Simulation summary

Q: What does vdW-DF give for the (101) surface of MoSi2-type Au2Al in I4/mmm (6.2 Å film)?
A: The E_vac − E_F is 4.44 eV.

Task: estimate the GGA-PBEsol result for HfFeMnSi2 in I-4m2.
Answer: DOS within ~0.2 eV of E_F 0.601 states/eV per atom, spin polarization P close to the Fermi level -33.94 %, isotropic shear modulus μ (Hill approximation) 85.63 GPa, polycrystalline Young's modulus (Hill) 223.4 GPa, C11 280.9 GPa and C12 155.4 GPa

Task: estimate the GGA-PBEsol result for a neutral native P interstitial in Al3Ga4P3As4 in R3m (42 atoms/cell) (remark: doubtful: it relaxed to a cell whose proportions differ from the given one's by over 8%).
Answer: M_tot per cell 0.251 μ_B and largest local magnetic moment (spin contribution) 0.028 μ_B

Q: What does HSE06 give for the (010) facet of SnPbSSe in P2_1/m (film 6.3 angstroms in thickness)?
A: The computed band gap is 1.02 eV.

Q: What does MS-PBEl give for SiCo3Ge2 in P6/mmm (remark: doubtful)?
A: The DOS within ~0.4 eV of E_F is 0.439 states/eV per atom.

Q: What does PET-OMAD-S (machine-learned potential) give for the (010) surface of SrInSn4 in Immm (7.0 Å film)?
A: The specific surface energy is 0.68 J m-2.

Task: estimate the r²SCAN+SOC result for the (100) facet of InCu in I4/m (film 14.1 angstroms in thickness) (remark: doubtful: it includes the strain energy of another functional's geometry).
Answer: specific surface energy 0.89 J m-2

Q: What does GGA-PBEsol give for a substitutional Ga impurity at the Zn site in ZnCa5O6 in C2/m (1/4 substitution)?
A: The M_tot per cell is 1 μ_B and the largest local magnetic moment (spin contribution) is 0.303 μ_B.

Q: What does GGA-PBEsol give for the (100) facet of Ir2Hf2La in I4/mmm (film 4.5 angstroms in thickness)?
A: The DOS within ~0.2 eV of E_F is 1.054 states/eV per atom.

Q: What does HSE06 give for CuRh4Hf5 in P4/mmm?
A: The computed band gap is 0.00 eV.

Q: What does r²SCAN+SOC give for ZrSiP2 in P1?
A: The DOS within ~0.4 eV of E_F is 0.075 states/eV per atom.

Q: What does r²SCAN+D3(BJ) give for a sheet of ordered PtS0.75Se1.25 in Cm (1L)?
A: The computed smallest direct gap is 1.723 eV.

Task: estimate the WC result for InGeGaTe3 in P3m1 (remark: doubtful: it includes the strain energy of another functional's geometry).
Answer: formation energy per atom -0.21 eV per atom

Q: What does GGA-PBEsol give for CrInO2 in R-3m?
A: The compression modulus is 135 GPa.

Q: What does SevenNet-l3i5 (machine-learned potential) give for Ni2ZrCaSb2 in R3m?
A: The lowest zone-center optical phonon frequency (negative if imaginary) is 84.63 cm⁻¹.

Task: estimate the TM result for Zr2TaS6 in C2/m (remark: doubtful: it includes the strain energy of another functional's geometry).
Answer: formation energy per atom -1.45 eV per atom